PBE+U gives SnTiBa2O6 (space group Fm-3m) a calculated band gap Eg of 2.53 eV.
DFT (PBE) predicts that zinc-blende SiGe (space group F-43m) has a calculated minimum direct band gap of 1.571 eV.
DFT (r2SCAN) predicts that a (11-20)-oriented η-Hf3N2 surface (d_slab = 11.2 Å) has a mean NN distance of 2.181 angstrom, a slab thickness between the outermost nuclei of 9.588 angstrom and a shortest nearest-neighbor distance of 2.042 angstrom.
DFT (PBEsol) predicts that a Mo_{Hf} center in TiHfN2 (space group P4/mmm) (1-in-8 replacement) has a lattice parameter a of 3.084 angstrom, a length of lattice vector c of 4.350 angstrom, a mean dopant–neighbour distance over the 6 closest atoms of 2.189 angstrom and a relative change in volume per atom of -0.993 %.